Simulation summary

When Al1 Ni1 (space group Pm3̄m, cubic) ((112)[111̄] shear loading, all other σij = 0) is calculated with DFT-r2SCAN (remark: past the first instability in r2SCAN), the bond distance r_Ni–Al (bond with the largest elongation, shear strain 35%) is 2.945 angstrom.